transition-state theory on r2SCAN+rVV10 with PBEsol's prefactor predicts that a single Co adatom on two layers of pseudomorphic Ru on Rh(111) (remark: not checked against measurements; the slab's magnetism may be an artefact; the added element's arrangement is assumed) has a hopping rate per path in the easiest direction at 25 °C of 1.3e+09 s⁻¹, a hopping rate per path in the easiest direction at 100 °C of 6.3e+09 s⁻¹, a hopping rate per path in the easiest direction at 250 °C of 3.8e+10 s⁻¹ and a hopping rate per path in the easiest direction at 400 °C of 1e+11 s⁻¹.
transition-state theory on RPBE with r2SCAN+rVV10's prefactor predicts that an isolated titanium adatom on the (100) surface of copper subjected to 3% tensile biaxial strain (remark: not checked against measurements) has a hopping rate per path in the easiest direction at 25 °C of 42000 s⁻¹, a hopping rate per path in the easiest direction at 100 °C of 1.6e+06 s⁻¹, a hopping rate per path in the easiest direction at 250 °C of 1.1e+08 s⁻¹ and a hopping rate per path in the easiest direction at 400 °C of 1.1e+09 s⁻¹.